DFT results

formula & space group & theory & mass per unit volume [g/cm³] & decomposition energy ΔE$_{d}$ (compound minus competing phases) [meV/atom] & atomisation energy per atom [eV per atom] & N(E$_{F}$) [per eV per atom] \\
\hline
ScVNi6 & P63/mmc & r2SCAN meta-GGA & 8.09 & 13 & 4.88 & 0.37 \\